DFT results

Compound, Space group, Functional, Modulus of rigidity (G) [GPa], Modulus of elasticity in tension [GPa], Poisson ratio, Mass per unit volume [g/cm³], Hydrostatic bulk modulus [GPa], Ranganathan–Ostoja-Starzewski anisotropy index
Na2MnO2, C2/c, r2SCAN+U, 31.3, 81.0, 0.29, 3.32, 63.7, 0.74
Ca2Bi2O2S3, C2/m, DFT (r2SCAN), 23.9, 62.1, 0.30, 5.30, 42.1, 3.6
La8Si3Te4S, R-3m, r2SCAN+rVV10, 35.1, 88.5, 0.26, 5.71, 61.2, 1.5
Y4As3P, Cmmm, DFT (r2SCAN), 58.9, 143, 0.21, 5.23, 83.4, 0.40
Ti3Pd3Au2, P4/mmm, DFT (r2SCAN), 45.2, 125, 0.38, 11.1, 172, 4.8
Mg15Mn, P-6m2, DFT (r2SCAN), 25.1, 62.4, 0.24, 1.98, 40.7, 0.10
BaCaPd2Zn2, P-3m1, DFT (r2SCAN), 19.4, 51.9, 0.34, 6.12, 49.3, 0.66
La4PdGa3, Pmm2, DFT (r2SCAN), 17.7, 47.7, 0.35, 6.63, 53.4, 0.90
TiFeB3, Cmcm, DFT (r2SCAN), 221, 506, 0.15, 5.40, 236, 0.09
Mg2Rh2Si, P4/mbm, DFT (r2SCAN), 55.4, 145, 0.31, 5.89, 124, 1.1
ScPdAuAl, F-43m, DFT (r2SCAN), 24.1, 68.2, 0.42, 9.31, 135, 0.25
SrCuScS3, P21/m, DFT (r2SCAN), 38.5, 96.4, 0.25, 3.88, 64.1, 0.43
CuAsTe2, Pnma, r2SCAN+rVV10, 18.2, 47.3, 0.30, 6.14, 38.5, 0.60
Ca2LaAgF8, I4/mmm, DFT (r2SCAN), 32.0, 85.1, 0.33, 4.53, 82.2, 0.28
W2Al5, P4/mbm, DFT (r2SCAN), 88.9, 224, 0.26, 7.36, 153, 0.67
BaPt3Al5, Cmcm, DFT (r2SCAN), 47.0, 123, 0.31, 8.22, 108, 0.28
NbMn4P2, P42/mnm, DFT (r2SCAN), 92.0, 230, 0.25, 7.16, 153, 0.41
Ba5As4, Cmce, r2SCAN+rVV10, 18.7, 48.0, 0.28, 5.28, 36.5, 0.64
Y2Pt6Al, C2/m, DFT (r2SCAN), 57.4, 155, 0.35, 14.1, 167, 1.0
Ca2NbPt3Ge4, P-4m2, DFT (r2SCAN), 33.2, 91.1, 0.37, 9.10, 118, 0.18
Mn2Fe3Cr(PO4)6, P1, r2SCAN+U, 48.2, 129, 0.34, 3.45, 131, 0.85
Ca2Pt6SiB, R-3m, DFT (r2SCAN), 54.7, 147, 0.35, 12.4, 160, 0.82
NdCuSe2, P21/c, DFT (r2SCAN), 34.5, 88.6, 0.28, 6.75, 66.8, 0.34
C2H9N4NaO3S, P-1, r2SCAN+rVV10, 8.7, 23.0, 0.33, 1.65, 20.6, 2.3